Simulation summary

Compound; Case; Theory; Remark; Result
amorphous Al₂O₃ with 7.2 OH per 100 Å² of surface; "reaction O-H* + Mo(MeCp)(CO)2(NO) → O-Mo(CO)2(NO)* + MeCpH (Mo(MeCp)(CO)2(NO) = dicarbonyl(methylcyclopentadienyl)(nitrosyl)molybdenum) at a full inhibitor layer of (dimethylamino)trimethylsilane (bound by SiMe3(NMe2) + H* → SiC3H9* + C2H7N; 2.7 per nm²), in-plane cell area 1.11 nm², pressure of the gas 10 Pa"; transition-state theory on rev-vdW-DF2//r2SCAN+rVV10; "not checked against measurements; from a constrained structure, not a true saddle; one patch of a glass that a learned potential made; the slab has a lower form; with estimated vibrations"; "E_a(from adsorbed state, 250 °C) in the Arrhenius rate law 2.47 eV; log k (base 10, k in s⁻¹) for the surface reaction from the adsorbed state at 250 °C -12.1; log10 of the reactive sticking coefficient at 250 °C -25.0"
ligand dissociation step Al(CH₃CH(CH₂)CH₃)(CH₃)_ads → Al(CH₃)_ads + CH₃CH(CH₂)CH₃_ads on the Al-terminated Al₃Ta(110) slab; -; harmonic transition-state theory on rev-vdW-DF2; "this method missed its lab check on barriers; no saddle was found on the path"; "log10(k_f/s⁻¹) at 200 °C 11.7; log10(k_f/s⁻¹) at 300 °C 12.2; log10(k_f/s⁻¹) at 400 °C 12.7; log10 of the site-normalized backward rate constant in s⁻¹ at unit coverages, 300 °C 13.1"
ML MoS₂; one impact of a neutral 50 eV Ar atom, incident along the normal, aimed at a point 0.1 Å from the highest atom, which is S, on a line that passes 0.10 Å from S at the top and 1.73 Å from Mo 1.6 Å below the top, slab at 0 K; r2SCAN+rVV10 on r2SCAN geometries; "not checked against measurements; one trajectory, not a mean"; net energy change of the relaxed slab plus any departed species at rest, relative to the pristine slab and the free projectile 6.04 eV
O(2×2)/Ru(0001) surface with hcp-site O at 1/4 ML coverage; "surface Ru atom (bonded to H, O and 9 Ru; 1.1 Å below the adsorbate-free surface's top heavy atom) beside the adsorbed product of the step Pt(MeCp)Me3 → C9H15Pt* + H* (Pt(MeCp)Me3 dissociates at a C-H bond of the ring's methyl), surface concentration Γ = 0.99 nm⁻²"; r2SCAN ΔSCF on r2SCAN+rVV10 geometries; "its lab check passed, but had no case like this; the product may have lower forms"; "binding energy E_b of the ruthenium 3d5/2 level with respect to the Fermi energy after calibration to one experimental line 279.99 eV; ruthenium 3d5/2 core-electron binding energy shift (ΔCEBE) from the same level in the substrate 0.00 eV; Ru 3d5/2 CLS in the initial-state approximation, relative to the substrate peak 0.08 eV; relaxation contribution to the Ru 3d5/2 chemical shift with respect to the substrate peak -0.08 eV"
C1 (fluorite) NiSi₂(111) with Si termination and O coverage of 8.0 × 10¹⁴ atoms cm⁻² (randomly deposited, annealed); averaged over 2 configurations, as-cleaved spacing of 0.78 Å between the top layer and the next (Ni) layer, 151 Å² surface cell; r2SCAN + Boltzmann transport; this method missed its lab check on pure metals; "diffuse scattering fraction 1 - p (0 for specular scattering) 0.747; Δρ·d per surface, thick-film limit 22.65 μΩ cm nm"
SiH2CH3 adsorbed on Si-terminated ZrSi2(021) (axes c < a < b); -; optB88-vdW//rev-vdW-DF2; the same calculation in rev-vdW-DF2 missed its lab check; ΔE_f (vs. CH₄(g), SiH₄(g), H₂(g)) -0.97 eV
amorphous indium gallium zinc oxide with an atomic ratio of In:Ga:Zn = 1:3:2; "O atom (bonded to 1 In, 1 Ga and 1 Zn; 3.34 Å from the defect) at interstitial H (charge +1; as a hydroxyl; nearest metals Ga at 2.3 Å, Zn at 2.4 Å, Ga at 3.3 Å, Zn at 3.3 Å and Zn at 3.4 Å)"; r²SCAN; "not checked against measurements; a learned potential made the glass; without the cell's charged background, about 0.2 eV higher per unit of positive charge; with the core hole its sign may differ"; "O 1s binding energy shift without final-state effects, relative to the O average in the defect-free film -0.16 eV; defect-induced initial-state shift in the O 1s binding energy of the same atom 0.00 eV"
wurtzite ZnO containing 16.7 at.% beryllium relative to total cations; zero stress, one Zn₄₀Be₈O₄₈ special quasirandom structure (SQS); r²SCAN; not checked against measurements; longitudinal bulk acoustic wave velocity along the c axis, open circuit 6.84 km/s